DFT results

We ran r2SCAN+U+rVV10 shifted to the HSE06 gap on RbBiCrI6 in C2 and found that its calculated absorption onset energy minus bandgap is 0.07 eV, its threshold energy for direct absorption of 10 per micrometer is 4.39 eV, its α_direct at λ = 589 nm is 0.00 per μm and its theoretical maximum power conversion efficiency of a 0.5 μm thick solar cell from direct absorption is 3.0 %.